HF on α-cristobalite SiO$_{2}$(101) with 4.9 Si-CH$_{3}$/nm², adsorbed without dissociation, 0.61/nm² by r2SCAN+rVV10 => deformation energy of the surface 0.06 eV, deformation energy of the adsorbate 0.02 eV, interaction energy of the deformed adsorbate and surface -0.55 eV, nonlocal dispersion term of the adsorption energy -0.09 eV, zero-point energy change on adsorption 0.07 eV, highest harmonic wavenumber of the adsorbate 3606 cm-1
reduced-density amorphous InGaZnO$_{4}$ (ρ = 5.53 g cm⁻³), O atom (bonded to 2 Ga and 1 Zn; 3.17 Å from the defect) (the higher in coupling of 2 such) at an O vacancy (charge +2; the missing O was bonded to 1 In and 2 Ga; nearest metals In at 2.3 Å, Ga at 2.5 Å, Zn at 2.9 Å, Ga at 3.1 Å and Ga at 3.5 Å) by LAK on r2SCAN geometries (remark: such values missed their lab check; a learned potential made the glass) => quadrupole coupling C_Q of ¹⁷O 5.22 MHz